{"compound": "ZrZn2Ge2", "space_group": "Cmcm, No. 63", "method": "r2SCAN meta-GGA", "electrons per atom (filled shells, Ge 4p)": 3.0, "band centre from the Fermi level (filled shells, Ge 4p) [eV]": -3.71}
{"compound": "CaNbF6", "space_group": "C2", "method": "r2SCAN meta-GGA", "electrons per atom (filled shells, Nb 4d)": 2.5, "band centre from the valence band top (filled shells, Nb 4d) [eV]": -5.76, "electrons per atom (filled shells, F 2p)": 5.6, "band centre from the valence band top (filled shells, F 2p) [eV]": -6.61}
{"compound": "PdSi2", "space_group": "Cmce, No. 64", "method": "r2SCAN meta-GGA", "electrons per atom (filled shells, Pd 4d)": 9.2, "band centre from the Fermi level (filled shells, Pd 4d) [eV]": -5.25, "electrons per atom (filled shells, Si 3p)": 2.6, "band centre from the Fermi level (filled shells, Si 3p) [eV]": -4.73}
{"compound": "Sr3ZnGe2O8", "space_group": "P-3m1, No. 164", "method": "r2SCAN meta-GGA", "electrons per atom (filled shells, Zn 3d)": 9.9, "band centre from the valence band top (filled shells, Zn 3d) [eV]": -3.88, "electrons per atom (filled shells, Ge 4s)": 0.5, "band centre from the valence band top (filled shells, Ge 4s) [eV]": -6.51, "electrons per atom (filled shells, Ge 4p)": 1.0, "band centre from the valence band top (filled shells, Ge 4p) [eV]": -3.36}
{"compound": "ScMnSb2", "space_group": "P4/nmm, No. 129", "method": "r2SCAN meta-GGA", "electrons per atom (filled shells, Sb 5p)": 3.8, "band centre from the Fermi level (filled shells, Sb 5p) [eV]": -3.46}
{"compound": "YScRh2", "space_group": "P4/mmm, No. 123", "method": "r2SCAN meta-GGA", "electrons per atom (filled shells, Y 4d)": 2.1, "band centre from the Fermi level (filled shells, Y 4d) [eV]": -2.64, "electrons per atom (filled shells, Sc 3d)": 1.7, "band centre from the Fermi level (filled shells, Sc 3d) [eV]": -2.63, "electrons per atom (filled shells, Rh 4d)": 8.4, "band centre from the Fermi level (filled shells, Rh 4d) [eV]": -2.69}
{"compound": "GdBiCu2O2Se2", "space_group": "P4mm, No. 99", "method": "r2SCAN meta-GGA", "electrons per atom (filled shells, Gd 5d)": 1.3, "band centre from the valence band top (filled shells, Gd 5d) [eV]": -4.34, "electrons per atom (filled shells, Gd 4f)": 7.1, "band centre from the valence band top (filled shells, Gd 4f) [eV]": -4.91, "electrons per atom (filled shells, Bi 6s)": 1.8, "band centre from the valence band top (filled shells, Bi 6s) [eV]": -10.02}
{"compound": "NiInZrSe3", "space_group": "Cmcm", "method": "r2SCAN meta-GGA", "electrons per atom (filled shells, Se 4p)": 4.6, "band centre from the Fermi level (filled shells, Se 4p) [eV]": -3.64}
{"compound": "Y4Rh4Ga", "space_group": "C2/m, No. 12", "method": "r2SCAN meta-GGA", "electrons per atom (filled shells, Y 4d)": 1.9, "band centre from the Fermi level (filled shells, Y 4d) [eV]": -2.31, "electrons per atom (filled shells, Rh 4d)": 8.5, "band centre from the Fermi level (filled shells, Rh 4d) [eV]": -2.49, "electrons per atom (filled shells, Ga 4s)": 1.2, "band centre from the Fermi level (filled shells, Ga 4s) [eV]": -7.11}
{"compound": "Sc4IrZnGa2", "space_group": "R-3m, No. 166", "method": "r2SCAN meta-GGA", "electrons per atom (filled shells, Ga 4s)": 1.3, "band centre from the Fermi level (filled shells, Ga 4s) [eV]": -6.91, "electrons per atom (filled shells, Ga 4p)": 2.8, "band centre from the Fermi level (filled shells, Ga 4p) [eV]": -2.62}
{"compound": "RbHfTiN3", "space_group": "Cmcm, No. 63", "method": "r2SCAN meta-GGA", "electrons per atom (filled shells, N 2p)": 4.2, "band centre from the valence band top (filled shells, N 2p) [eV]": -2.25}
{"compound": "C4H12Cl4FeP", "space_group": "P63mc, No. 186", "method": "r²SCAN+rVV10", "electrons per atom (filled shells, Fe 3d)": 6.0, "band centre from the valence band top (filled shells, Fe 3d) [eV]": -3.43, "electrons per atom (filled shells, C 2p)": 3.6, "band centre from the valence band top (filled shells, C 2p) [eV]": -3.94, "electrons per atom (filled shells, P 3p)": 2.5, "electrons per atom (filled shells, H 1s)": 0.7}
{"compound": "Pd2TiIn", "space_group": "P63/mmc, No. 194", "method": "r2SCAN meta-GGA", "electrons per atom (filled shells, In 5p)": 2.4, "band centre from the Fermi level (filled shells, In 5p) [eV]": -2.95}
{"compound": "ScHfAl2", "space_group": "Cmmm, No. 65", "method": "r2SCAN meta-GGA", "electrons per atom (filled shells, Sc 3d)": 1.9, "band centre from the Fermi level (filled shells, Sc 3d) [eV]": -1.64, "electrons per atom (filled shells, Hf 5d)": 3.2, "band centre from the Fermi level (filled shells, Hf 5d) [eV]": -1.95, "electrons per atom (filled shells, Al 3p)": 2.3, "band centre from the Fermi level (filled shells, Al 3p) [eV]": -2.77}
{"compound": "RbBa2Ni2F11", "space_group": "I4/mmm, No. 139", "method": "r²SCAN+U", "electrons per atom (filled shells, F 2p)": 5.7, "band centre from the valence band top (filled shells, F 2p) [eV]": -2.55}
{"compound": "RbEuSiS4", "space_group": "P212121, No. 19", "method": "r²SCAN+rVV10", "electrons per atom (filled shells, Rb 4p)": 6.0, "band centre from the Fermi level (filled shells, Rb 4p) [eV]": -10.03, "electrons per atom (filled shells, Eu 5d)": 1.7, "electrons per atom (filled shells, Eu 4f)": 6.4, "band centre from the Fermi level (filled shells, Eu 4f) [eV]": -1.04, "electrons per atom (filled shells, Si 3p)": 2.2}